Simulation summary

Tl2U2Se5 (space group Cmce) was studied in r²SCAN+rVV10, where its effective density of states at the valence band edge at 300 K equals 7.1e+19 cm^-3, its ΔE to next VB (same spin) equals 0.00 eV and its ΔE to VB top of opposite spin equals 0.15 eV.
monoclinic CuNa4O3 (space group Cc) was studied in r²SCAN, where its effective density of states at the valence band edge at 300 K equals 4.7e+20 cm^-3, its ΔE to next VB (same spin) equals 0.00 eV and its ΔE to VB top of opposite spin equals 0.12 eV.
monoclinic VCrLi2O4 (space group C2/m) was studied in r²SCAN+U, where its effective density of states at the valence band edge at 300 K equals 4.3e+20 cm^-3, its ΔE to next VB (same spin) equals 0.12 eV and its ΔE to VB top of opposite spin equals 0.74 eV.
Within r²SCAN+rVV10, RbCuPuCl5 (space group C2/c) is found to have an effective density of states at the valence band edge at 300 K of 5.8e+20 cm^-3, a ΔE to next VB (same spin) of 0.00 eV and a ΔE to VB top of opposite spin of 0.19 eV.
Within r²SCAN+rVV10, monoclinic Ag2CeBr8 (space group C2/m) is found to have an effective density of states at the valence band edge at 300 K of 2.7e+20 cm^-3 and an energy spacing of the two uppermost valence bands of 0.00 eV.
triclinic PbV2P4O14 (space group P-1) was studied in r²SCAN+U, where its effective density of states at the valence band edge at 300 K equals 2.3e+20 cm^-3, its ΔE to next VB (same spin) equals 0.12 eV and its ΔE to VB top of opposite spin equals 1.87 eV.
CsNaVSe3 (space group Cmcm) was studied in r²SCAN+rVV10, where its effective density of states at the valence band edge at 300 K equals 5.1e+20 cm^-3, its ΔE to next VB (same spin) equals 0.00 eV and its ΔE to VB top of opposite spin equals 0.22 eV.
monoclinic U2ScCs3Te6 (space group C2/m) was studied in r²SCAN+rVV10, where its effective density of states at the valence band edge at 300 K equals 5.5e+20 cm^-3, its ΔE to next VB (same spin) equals 0.00 eV and its ΔE to VB top of opposite spin equals 1.35 eV.
Within r²SCAN+U, triclinic CrSr2BaF8 (space group P-1) is found to have an effective density of states at the valence band edge at 300 K of 1e+21 cm^-3 and a ΔE to next VB (same spin) of 0.30 eV.
monoclinic FeSrF4 (space group C2/c) was studied in r²SCAN+U, where its effective density of states at the valence band edge at 300 K equals 2.2e+21 cm^-3, its ΔE to next VB (same spin) equals 0.00 eV and its ΔE to VB top of opposite spin equals 1.88 eV.
monoclinic MnF3 (space group C2/c) was studied in r²SCAN+U, where its effective density of states at the valence band edge at 300 K equals 1.6e+20 cm^-3, its ΔE to next VB (same spin) equals 0.89 eV and its ΔE to VB top of opposite spin equals 2.56 eV.
trigonal MoSrF6 (space group P312) was studied in r²SCAN+U, where its effective density of states at the valence band edge at 300 K equals 2.1e+21 cm^-3 and its ΔE to next VB (same spin) equals 0.00 eV.